With PBEsol + Boltzmann transport with a constant mean free path, we obtain for epsilon-Ti2N (r2SCAN-optimized geometry) (remark: not checked against measurements) a Δρ_⊥/ρ_0 (orbital, averaged over three axes, Bλ = 100 T·nm) of 1.2 %, a Δρ_⊥/ρ_0 (orbital, averaged over three axes, Bλ = 1000 T·nm) of 38 %, a three-axis-averaged longitudinal orbital magnetoresistance at Bλ = 100 T·nm of 0.59 % and a three-axis-averaged longitudinal orbital magnetoresistance at Bλ = 1000 T·nm of 17 %.
With r2SCAN+rVV10, we obtain for I41/amd TiO2 (anatase) as a freestanding (001) slab 10 cation layers thick (clean slab) (remark: not checked against measurements; the k-mesh can miss a band edge) an ionisation potential averaged over the two faces of 6.79 eV, an electron affinity E_vac − E_C (avg. of both sides) of 4.66 eV and a calculated band gap E_g (counting any surface states) of 2.14 eV.
With LC-ωPBE-D3(BJ)/SMD//B3LYP-D4, we obtain for the aqueous cleavage of the Si-N bond of Si(NH2)3-NHSi(CH3)3 (a cluster model of SiCN) by HF2⁻ (3 further explicit waters, etchant at 1 mol/L, associative path) (remark: this method missed its lab check) a relative Gibbs energy of the pre-reactive complex (25 °C, separated reactants as zero) of 9.5 kJ mol⁻¹, an activation free energy from the separated reactants to the first transition state (Si–F bond formation) at 25 °C of 30.6 kJ mol⁻¹, a relative free energy ΔG of the adduct IM1 at 25 °C (separated reactants taken as zero) of -20.4 kJ mol⁻¹, a Gibbs free energy of the second intermediate (adduct) relative to the separated reactants at 25 °C of 19.7 kJ mol⁻¹, a G_rel of the 3rd TS (H transfer, T = 25 °C, zero at separated reactants) of 22.2 kJ mol⁻¹ and a ΔG(INT3, adduct) vs. separated reactants at 25 °C of 1.9 kJ mol⁻¹.
Calculations on HfI4 adsorbed on a full inhibitor layer of butylphosphonic acid (bound by BuPO3H2 → PC4H10O3* + ½ H2; 5.7 per nm²) on clean (0001) facet of Ru (1.57 nm² of surface per supercell) with transition-state theory on optB88-vdW//r2SCAN+rVV10 (remark: not checked against measurements; the reference layer relaxed to a lower form; with estimated vibrations) yield a k_B T² d ln k_des/dT for molecular desorption at 250 °C of 0.71 eV, a log10 of the first-order rate constant for molecular desorption in s⁻¹ at 150 °C of 9.3, a log10 of the first-order rate constant for molecular desorption in s⁻¹ at 250 °C of 10.9 and a log10 of the first-order rate constant for molecular desorption in s⁻¹ at 350 °C of 12.0.
With r2SCAN+rVV10, we obtain for the band of the antisymmetric deformation of SiH3 bonded to Si (2 modes per cell) at the reacting site after the step Si2H6(g) → Si2H5* + H* (at the two atoms of one dimer (bare Si and bare Ge)) on Si(001)-2×1 with all other surface sites capped by H (computational cell 2.4 nm² in area) (remark: the product may have lower forms) an intensity-weighted mean harmonic frequency of 936 cm⁻¹ and a harmonic vibrational frequency upon H-to-D isotopic substitution of 673 cm⁻¹.
With rev-vdW-DF2, we obtain for an adlayer of atomic H on Si-terminated TiSi(210) (axes b < c < a) (0.97 nm² cell) a work function for an areal density of 14.4 adsorbates per nm² of 4.36 eV, a mean Bader partial charge summed over each adsorbate, at 14.4 adsorbates per square nanometer of -0.57 e, a work function for an areal density of 16.4 adsorbates per nm² of 4.41 eV, a mean Bader partial charge summed over each adsorbate, at 16.4 adsorbates per square nanometer of -0.55 e, a work function for an areal density of 20.5 adsorbates per nm² of 4.46 eV and a mean Bader partial charge summed over each adsorbate, at 20.5 adsorbates per square nanometer of -0.56 e.
With r2SCAN ΔSCF on r2SCAN+rVV10 geometries, we obtain for a surface Co atom (bonded to 9 Co, and to Cl and Hf of the adsorbate; 0.1 Å above the adsorbate-free surface's top heavy atom) beside the adsorbed product of the step HfCl4 → HfCl3* + Cl* on bare Co(0001) (coverage 1.19 per nm²) (remark: its lab check passed, but had no case like this; the product may have lower forms; about the mean of a spin-split line) a Co 2p3/2 binding energy shift relative to the substrate peak of -0.10 eV, an initial-state Co 2p3/2 chemical shift referenced to the substrate signal of -0.14 eV and a final-state term of ΔE_B(Co 2p3/2) relative to the substrate peak of 0.04 eV.
Calculations on an additional sodium atom in the amorphous Nb2O5 matrix (E_F at midgap) with r2SCAN+rVV10 on r2SCAN geometries (remark: not checked against measurements; a learned potential made the glass) yield a charge state with the lowest formation energy of 1 e.
With rev-vdW-DF2, we obtain for the dissociation of adsorbed CH3CCH into adsorbed CH3CC and H on Mo(111) (remark: this method missed its lab check) a reaction barrier measured from the adsorbed reactant of 0.54 eV and an E_TS − E(gas-phase reactant) of -2.65 eV.
With HSE06, we obtain for substitutional N at the O site in a-InGaZnO with In:Ga:Zn = 4:2:3 (O site, originally CN = 4 with r(O–Ga) = 1.89, 1.92 Å and r(O–In) = 2.29, 2.30 Å, E_C − E_F = 0, w.r.t. ½N2 and ½O2) (remark: a learned potential made the glass; not checked against measurements, and a related check on crystals missed; one site in one model) a formation energy of the defect in the +1 charge state of 5.00 eV and a formation energy of the defect in the -1 charge state of 3.56 eV.
With r2SCAN, we obtain for an O atom (neighbours In at 2.05 Å (which has 6 O), In at 2.14 Å (5 O), In at 2.17 Å (4 O); 2.58 Å from the defect) at an O vacancy holding two H (charge 0; as two H on metals; the missing O was bonded to 2 In and 2 Zn; nearest metals In at 2.2 Å, In at 2.2 Å, Zn at 2.6 Å, Zn at 3.1 Å and In at 3.7 Å) in amorphous mixed oxide of indium, gallium and zinc in the atomic proportions 2:1:2 (remark: not checked against measurements; a learned potential made the glass; with the core hole its sign may differ) an O 1s binding energy shift in the initial-state approximation, relative to the O mean in the pristine film of -0.62 eV and an initial-state O 1s core-level binding energy shift relative to the same atom in the defect-free structure of -0.69 eV.
Calculations on Te on C's site in 4H-SiC [P63mc] (4H polytype, quasi-cubic (k) C site, charge +2, no free-carrier scattering, 1e20 defects/cm³) with PBEsol (partly with r2SCAN force constants) + T-matrix and Boltzmann transport (remark: the same calculation in r2SCAN missed its lab check on dopants that give free carriers; from a small supercell, whose images affect the defect strongly) yield an average mass-only phonon-defect scattering rate at 2 THz of 1.9 ns⁻¹, an average mass-only phonon-defect scattering rate at 3 THz of 18 ns⁻¹, an average mass-only phonon-defect scattering rate at 4 THz of 170 ns⁻¹, an average mass-only phonon-defect scattering rate at 6 THz of 200 ns⁻¹, an average mass-only phonon-defect scattering rate at 8 THz of 67 ns⁻¹ and an average mass-only phonon-defect scattering rate at 12 THz of 81 ns⁻¹.
With transition-state theory on rev-vdW-DF2//r2SCAN+rVV10, we obtain for the reaction Ru(EtCp)2 → C14H17Ru* + H* (by C-H scission; Ru(EtCp)2 = bis(ethylcyclopentadienyl)ruthenium) at a full inhibitor layer of acetic acid (bound by AcOH + OH* → C2H3O2* + H2O; 5.6 per nm²) on Cu2O(100) with 5.6×10¹⁴ cm⁻² bridging OH (copper native oxide model) (cell footprint 1.43 nm², gas pressure set to 10 Pa) (remark: not checked against measurements; a higher saddle may lie on the way; other bonds change too; with estimated vibrations) an Arrhenius activation energy for reaction from the adsorbed state (250 °C) of 2.96 eV, a common logarithm of the forward reaction rate coefficient (per second, from the adsorbed state) at 250 °C of -14.5, a log10(k_rev/s⁻¹) at 250 °C of 7.1 and a log10 of the forward rate per site in s⁻¹ at 250 °C, ignoring the reverse reaction of -24.4.
Calculations on the reaction Sc(acac)3(g) + 3 [AlH(CH3)2]2(g) → Al3Sc(s) + 3 Al(acac)(CH3)2(g) + 6 CH4(g) (acac: acetylacetonate) with ωB97M(2) with measured sublimation enthalpies and rev-vdW-DF2's formation energy of the solid (remark: the same calculation in ωB97M-V missed its lab check) yield a Δ_rH(298 K) of -3.51 eV.
Calculations on a hydrogen adatom on titanium (0001) with PBEsol (remark: the program warned about an electronic state) yield a shortest distance to an Ti atom at the most stable adsorption site of 1.95 Å, a perpendicular height over the clean surface's highest atom, in the most favorable site of 1.11 Å, a magnitude of the adatom's Hirshfeld magnetic moment (spin only) at the lowest-energy site of 0.01 Bohr magnetons and an energy in the hcp hollow less that in the fcc hollow of -0.020 eV.
With HSE06 (partly with r2SCAN force constants) + T-matrix and Boltzmann transport, we obtain for an Er-for-Ga substitution (Er_Ga) in monoclinic Ga2O3 (oct. Ga site, uncharged, defect conc. 1E20/cm³) (remark: the same calculation in r2SCAN missed its lab check; the longest shear waves are probably too slow) an average mass-only phonon-defect scattering rate at 1 THz of 0.18 ns⁻¹.
Calculations on an O atom (bonded to 3 In and 1 Ga; 3.38 Å from the defect) at an O vacancy holding one H (charge -1; as H on metal; the missing O was bonded to 2 Ga and 1 Zn; nearest metals In at 2.0 Å, In at 2.1 Å, In at 2.4 Å, Ga at 2.8 Å and Ga at 3.5 Å) in amorphous-phase InGaZnO4 with r2SCAN (remark: not checked against measurements; a learned potential made the glass; it may ionize in a larger cell; metals trap two of the electrons, and in HSE06 such forms are almost never as stable as charge +1; without the cell's charged background, about 0.2 eV higher per unit of positive charge; with the core hole its sign may differ) yield an O 1s binding energy shift in the initial-state approximation, relative to the O mean in the pristine film of -0.42 eV and an initial-state O 1s core-level binding energy shift relative to the same atom in the defect-free structure of -0.35 eV.
Calculations on interstitial-type H defect near the boundary of non-crystalline HfO2 on non-crystalline In2O3 (within amorphous HfO2, 0.5 Å off interface 2, attached to 1 O in charge state q = +1, to 2 In in charge state q = -1) with r2SCAN (remark: one site in one model; its depth differs with its charge; the same calculation in HSE06 missed its lab check) yield an effective correlation energy U_eff at charge state 0 of -3.71 eV.
With transition-state theory on HSE06-D3(BJ)//r2SCAN+rVV10 with a ωB97M-V cluster correction, we obtain for the reaction Si2H6(g) → SiH3* + SiH3* (dissociative adsorption) at the two atoms of one dimer (bare Ge and bare Ge) on Si0.75Ge0.25(001)-(2×1) with H background coverage around the reaction site, fully strained to Si (−1.0%) (slab model with a 2.36 nm² lateral cell) (remark: r2SCAN+rVV10 missed its lab check on barriers; one random arrangement of the alloy) a log10(rate/s⁻¹) per free site from the gas at 1 Torr, 400 °C of 2.3, a log10(rate/s⁻¹) per free site from the gas at 1 Torr, 600 °C of 2.2, a log10(rate/s⁻¹) per free site from the gas at 1 Torr, 800 °C of 2.1, a log10(rate/s⁻¹) per free site from the gas at 1 Torr, 1000 °C of 2.1, a log k (base 10, s⁻¹) referenced to the adsorbed state, T = 400 °C of 9.0 and a log k (base 10, s⁻¹) referenced to the adsorbed state, T = 600 °C of 9.6.
With rev-vdW-DF2, we obtain for the decomposition SiH2F2* → SiHF2* + H* over Si-terminated PtSi(011), indexed with b < a < c a silicon-hydrogen distance in the activated complex (bond being broken) of 1.68 Å, a magnitude of the imaginary vibrational wavenumber at the saddle point, slab kept rigid of 181 cm⁻¹, a net Bader charge of the adsorbate at the transition state of -0.24 e and a ZPVE correction to the forward barrier height of -0.08 eV.
With harmonic transition-state theory on RPBE//rev-vdW-DF2, we obtain for the reaction SiH2N(CH3)2* → N(CH3)2* + SiH2* on Co/Si-terminated CoSi(100) (remark: further bonds break past the saddle) a log10(k_f/s⁻¹) at 200 °C of 2.7, a log10(k_f/s⁻¹) at 300 °C of 4.8, a log10(k_f/s⁻¹) at 400 °C of 6.3 and a log10(k_rev/s⁻¹) at 300 °C, per site at unit coverages of 5.7.
With r2SCAN+rVV10, we obtain for one Zn atom on free-standing graphene with a divacancy whose 4 rim atoms are replaced by O (remark: not checked against measurements) a trans-sheet penetration energy barrier measured from the as-landed position of 2.53 eV.
Calculations on the aqueous-phase Ge–Ge cleavage reaction of GeH(GeH3)F-GeH3 (a cluster model for Ge) with HF (3 additional explicit water molecules, 1 M etchant, associative mechanism) with B3LYP-D4/C-PCM (remark: this method missed its lab check; ωB97M-V's barriers for Ge and SiGe are far above those from measured etch rates) yield an increase in Gibbs energy at 25 °C across the pair of points setting the barrier in ωB97M-V of 155.4 kJ mol⁻¹.
With HSE06 on r2SCAN geometries, we obtain for Te-doped Si (Fd-3m, 7.7×10²⁰ cm⁻³, 1.56 at.% substitutional Te) (periodically doped with neutral impurities, r2SCAN cell parameters from before doping, excluding SOC) (remark: not checked against measurements) an energy shift on doping of the lowest component of the split conduction band minimum of -0.214 eV, a spectral weight of the lowest level of the split conduction band edge of 77 %, a ΔE of the second-lowest split CBM level (doped minus undoped) of 0.005 eV, a spectral weight of the second-lowest CBM-derived level of 8 %, an energy shift upon doping of the third-lowest level of the split conduction band minimum of 0.327 eV and a spectral weight of the third-lowest level into which the conduction band edge splits of 12 %.